The reaction H* + H* → H2(g) (recombinative desorption) at the two atoms of one dimer (Ge-H and Ge-H) on H-terminated Ge₀.₈₇₅Sn₀.₁₂₅(001)-(2×1), pseudomorphically strained to Ge (−1.9%) (2.56 nm² slab cell) was studied in r2SCAN+rVV10 (remark: not checked against measurements; one random arrangement of the alloy), where its net reaction energy to the desorbed, separated products equals 1.28 eV, its reaction energy to the adsorbed products, before desorption equals 1.22 eV and its product desorption energy equals 0.05 eV. Within harmonic transition-state theory on RPBE//rev-vdW-DF2, CH₂NH₂_ads → CHNH₂_ads + H_ads on silicon-terminated tetragonal MoSi₂(112) (remark: the surface itself rearranges) is found to have a log10 of the reverse rate constant in s⁻¹ at 300 °C, per site at unit coverages of 1.3. Within CCSD(T)//ωB97X-D3(BJ), the gas-phase dissociative ionization e⁻ + CI4 → CI3⁺ + I + 2 e⁻ is found to have a minimum energy thermochemically required for the reaction at 0 K of 9.01 eV. Within RPA+rSE@PBEsol//r2SCAN+rVV10, SiH₄ on hydroxyl-covered wurtzite ZnO(0001), bridging OH density 5.6 nm⁻² (adsorbed as the whole molecule, 0.92 per square nanometre) (remark: not checked against measurements; the slab has an unscreened polarization field; at best metastable, as a reacted form is lower in r2SCAN+rVV10; a bond of the surface opens) is found to have an adsorption energy, defined as E(adsorbate/surface) − E(surface) − E(free adsorbate) of -0.54 eV. the surface reaction CH₃C(C)C(CH₂)O(ads) + O(ads) → CH₃C(C)C(CH)O(ads) + OH(ads) on Ru(0001) was studied in RPBE//rev-vdW-DF2 (remark: not checked against measurements), where its reaction energy for separately adsorbed reactants and products equals 0.53 eV. Within scalar-relativistic r2SCAN, an isolated Si⁰–In⁰ atom pair (lowest electronic state found, positive when In carries the partial positive charge) is found to have a dipole moment at a separation of 2 Å of 0.78 D and a dipole moment at a separation of 2.2 Å of 1.04 D. A Zn atom (neighbours O at 1.97, 2.03, 2.05 and 2.10 Å; H at 1.76 Å; nearest metal Ga at 3.12 Å; 1.76 Å from the defect) at interstitial H (charge 0; as H on metal; nearest metals Zn at 1.7 Å, Zn at 1.8 Å, In at 3.0 Å, Zn at 3.1 Å and Ga at 3.5 Å) in amorphous InGaZnO4 of low density (5.24 g/cm³) was studied in LAK on r2SCAN geometries (remark: a learned potential made the glass; the structure isn't a minimum in HSE06; this form is never the stable one in HSE06), where its integrated s spin density within the atom's PAW sphere equals -0.014 electrons, its p-orbital spin population in the atom's PAW sphere equals -0.007 electrons and its d component of the site-projected spin magnetisation (PAW sphere) equals 0.085 electrons. Within r²SCAN, an O atom (neighbours Zn at 1.94 Å (which has 4 O), In at 2.11 Å (5 O), In at 2.17 Å (6 O), In at 2.17 Å (6 O); 2.59 Å from the defect) at interstitial H (charge 0; as H on metal; nearest metals Zn at 1.7 Å, In at 2.7 Å, In at 2.7 Å, In at 2.8 Å and In at 3.0 Å) in amorphous In-Ga-Zn oxide (In:Ga:Zn = 4:1:1) (remark: a learned potential made the glass; this form is never the stable one in HSE06) is found to have an integrated s spin density within the atom's PAW sphere of 0.003 electrons and a p-orbital spin population in the atom's PAW sphere of 0.051 electrons. the homogeneous gas-phase silylation step SiH₃N(CH₃)₂ + SiHCl₃ → SiH₃SiCl₃ + HN(CH₃)₂ was studied in ωB97X-D3(BJ), where its Si-Si distance (new bond in the first product) equals 2.31 Å, its Si-Si Mayer bond order (new bond in the first product) equals 0.94, its reaction-centre Si charge in the first product by Hirshfeld partitioning equals 0.22 e, its length of the newly formed H–N bond in the second product equals 1.01 Å and its Mayer bond order (MBO) of the newly formed H–N bond in the second product equals 0.98. Within r2SCAN+rVV10, the etch step (*Si)3Si(CH3) + H2O(g) + H2O(g) → (*Si)2Si(CH3)(OH) + *SiH + H2O(g) (H2O breaking the Si-Si back bond, with a second H2O as the proton's relay) on fully CH₃-capped Si(111) (1:1 ratio of CH₃ to top-layer Si) (periodic slab with a lateral area of 1.15 nm²) (remark: not checked against measurements) is found to have an energy of co-adsorption of both molecules prior to reaction (exothermic negative) of -0.52 eV, a ΔE (separated reactants → separated products) of 0.74 eV, a reaction energy ΔEr (free reactants to adsorbed products, desorption excluded) of 0.40 eV and a desorption energy of the gas-phase product of 0.34 eV. the gas-phase dissociative electron attachment e⁻ + InMe(NH3) → In(NH3)⁻ (as loosely held pieces) + CH3 was studied in PBE0-D3(BJ)//ωB97X-D3(BJ) (remark: not checked against measurements), where its minimum energy thermochemically required for the reaction at 0 K equals 1.94 eV. Within LAK on r2SCAN geometries, an In atom (with a share of the trapped electrons; neighbours O at 2.16, 2.19 and 2.21 Å; nearest metal Zn at 2.64 Å; 3.49 Å from the defect) at interstitial H (charge -1; as a hydroxyl; nearest metals Zn at 2.4 Å, Zn at 2.5 Å, Zn at 2.5 Å, Ga at 2.7 Å and In at 2.8 Å) in amorphous In-Ga-Zn oxide (In:Ga:Zn = 5:1:6) (remark: such values missed their lab check, which had only other elements; a learned potential made the glass; it may ionize in a larger cell; metals trap two of the electrons, and in HSE06 such forms are almost never as stable as charge +1; includes a lasting rearrangement of the glass) is found to have a quadrupole coupling constant C_Q of ¹¹⁵In of -240 MHz and an EFG asymmetry parameter η of 0.50. Within r2SCAN+rVV10//rev-vdW-DF2, decomposition of surface-bound CHC to C2* and H* on Ru/Si-terminated CsCl-type RuSi (110) (remark: not checked against measurements) is found to have a reaction energy for separately adsorbed reactants and products of 0.96 eV. Within B3LYP-D4/C-PCM, the intermediate in the aqueous cleavage of the Si-Si bond of SiH-Si at a corner of a ten-atom cage cut from silicon and capped with H, as on a (111) face (a cluster model of silicon) by OH⁻ (3 further explicit waters, etchant at 1 mol/L, direct path with no adduct; at this point: with the bond broken and a new group on the center) is found to have a Si–Si distance to the leaving group of 2.933 Å, a d(Si–O) of the new bond of 1.739 Å and an angle θ between the newly formed bond and the bond to the leaving group (LG) of 173 °. Within HSE06 (partly with r2SCAN force constants) + T-matrix and Boltzmann transport, an As atom occupying a C lattice site (AsC) in zincblende carborundum (charge state +1, free-carrier scattering neglected, defect concentration 1 × 10²⁰ cm⁻³, T = 300 K, RTA) (remark: the same calculation in r2SCAN missed its lab check on dopants that give free carriers; the defect's scattering is probably a little low; may not be converged in the phonon mesh) is found to have a phonon frequency at 50% thermal conductivity accumulation of 2.2 THz and a phonon mean free path at 50% cumulative thermal conductivity of 1700 nm. Within DD-PBE0, the nitrogen-on-oxygen substitutional defect in amorphous indium-gallium-zinc oxide (In:Ga:Zn molar ratio of 2:1:2) (O site with Ga–O = 1.90 Å and Zn–O = 2.05, 2.05, 2.05 Å before defect formation) (remark: a learned potential made the glass; not checked against measurements, and a related check on crystals missed; a single hole may be bound too weakly; one site in one model) is found to have a correlation energy U including structural relaxation of -1.06 eV.